First-principles data

Rb2TlYCl6 (space group P21/c)
functional: r2SCAN+rVV10
field gradient Vzz (Rb): -1.93 ×10²¹ V/m²
field gradient's asymmetry (Rb): 0.77
quadrupole coupling size (Rb): 6.22 MHz
highest NQR line (Rb): 3.40 MHz
field gradient Vzz (Tl): 3.67 ×10²¹ V/m²
field gradient's asymmetry (Tl): 0.91

AcCuO3 (space group Pm-3m)
functional: r2SCAN
field gradient Vzz (Cu): 0.00 ×10²¹ V/m²
field gradient Vzz (Ac): 0.00 ×10²¹ V/m²
field gradient Vzz (O): 13.3 ×10²¹ V/m²
field gradient's asymmetry (O): 0.00
quadrupole coupling size (O): 8.24 MHz
highest NQR line (O): 2.47 MHz

RbScHBP2O9 (space group P-1)
functional: r2SCAN
field gradient Vzz (B): 0.32 ×10²¹ V/m²
field gradient's asymmetry (B): 0.20
quadrupole coupling size (B): 0.309 MHz
highest NQR line (B): 0.156 MHz

Ba2Ge2Se5 (space group Pnma)
functional: r2SCAN+rVV10
field gradient Vzz (Ba): 2.73 ×10²¹ V/m²
field gradient's asymmetry (Ba): 0.71
quadrupole coupling size (Ba): 15.6 MHz
highest NQR line (Ba): 8.41 MHz

LaCeVN4 (space group Cmcm)
functional: r2SCAN
field gradient Vzz (La): -7.21 ×10²¹ V/m²
field gradient's asymmetry (La): 0.38
quadrupole coupling size (La): 35.9 MHz
highest NQR line (La): 7.58 MHz
field gradient Vzz (V): 6.55 ×10²¹ V/m²
field gradient's asymmetry (V): 0.04

K2LiCuCl6 (space group P21/c)
functional: r2SCAN+rVV10
field gradient Vzz (K): 1.01 ×10²¹ V/m²
field gradient's asymmetry (K): 0.62
quadrupole coupling size (K): 1.47 MHz
highest NQR line (K): 0.780 MHz
field gradient Vzz (Li): -0.30 ×10²¹ V/m²
field gradient's asymmetry (Li): 0.15

Pt2SnSb (space group Pmma)
functional: r2SCAN
field gradient Vzz (Sn): 7.05 ×10²¹ V/m²
field gradient's asymmetry (Sn): 0.23
field gradient Vzz (Sb): -0.94 ×10²¹ V/m²
field gradient's asymmetry (Sb): 0.75
quadrupole coupling size (Sb): 12.3 MHz
highest NQR line (Sb): 3.39 MHz

BaPd4Ga4 (space group I4/m)
functional: r2SCAN
field gradient Vzz (Ba): 8.46 ×10²¹ V/m²
field gradient's asymmetry (Ba): 0.00
quadrupole coupling size (Ba): 48.3 MHz
highest NQR line (Ba): 24.1 MHz
field gradient Vzz (Pd): 3.64 ×10²¹ V/m²
field gradient's asymmetry (Pd): 0.20

RbK5I6 (space group C2/m)
functional: r2SCAN+rVV10
field gradient Vzz (Rb): 0.095 ×10²¹ V/m²
field gradient's asymmetry (Rb): 0.04
quadrupole coupling size (Rb): 0.308 MHz
highest NQR line (Rb): 0.154 MHz

Sr2Cu2FeAlO7 (space group Ima2)
functional: r2SCAN+U
field gradient Vzz (Sr): -7.55 ×10²¹ V/m²
field gradient's asymmetry (Sr): 0.72
quadrupole coupling size (Sr): 55.7 MHz
highest NQR line (Sr): 8.88 MHz
field gradient Vzz (Cu): -9.26 ×10²¹ V/m²
field gradient's asymmetry (Cu): 0.05

BaAg2Sn (space group R-3m)
functional: r2SCAN
field gradient Vzz (Sn): -5.81 ×10²¹ V/m²
field gradient's asymmetry (Sn): 0.00

Hf2TiIrAu2Al3 (space group Amm2)
functional: r2SCAN
field gradient Vzz (Hf): -7.97 ×10²¹ V/m²
field gradient's asymmetry (Hf): 0.52
quadrupole coupling size (Hf): 649 MHz
highest NQR line (Hf): 135 MHz
field gradient Vzz (Ti): -2.07 ×10²¹ V/m²
field gradient's asymmetry (Ti): 0.60

Cr2FeN (space group Cmcm)
functional: r2SCAN
field gradient Vzz (Cr): -0.83 ×10²¹ V/m²
field gradient's asymmetry (Cr): 0.40
quadrupole coupling size (Cr): 2.99 MHz
highest NQR line (Cr): 1.54 MHz
field gradient Vzz (Fe): 3.04 ×10²¹ V/m²
field gradient's asymmetry (Fe): 0.78

AgAlTeSe (space group I212121)
functional: r2SCAN+rVV10
field gradient Vzz (Te): 16.8 ×10²¹ V/m²
field gradient's asymmetry (Te): 0.80
field gradient Vzz (Se): -14.1 ×10²¹ V/m²
field gradient's asymmetry (Se): 0.51

SrN2 (space group C2/c)
functional: r2SCAN
field gradient Vzz (Sr): 4.53 ×10²¹ V/m²
field gradient's asymmetry (Sr): 0.35
quadrupole coupling size (Sr): 33.4 MHz
highest NQR line (Sr): 5.52 MHz
field gradient Vzz (N): 1.19 ×10²¹ V/m²
field gradient's asymmetry (N): 0.31

Tl3AlCl6 (space group Cmc21)
functional: r2SCAN+rVV10
field gradient Vzz (Al): 0.61 ×10²¹ V/m²
field gradient's asymmetry (Al): 0.86
quadrupole coupling size (Al): 2.16 MHz
highest NQR line (Al): 0.586 MHz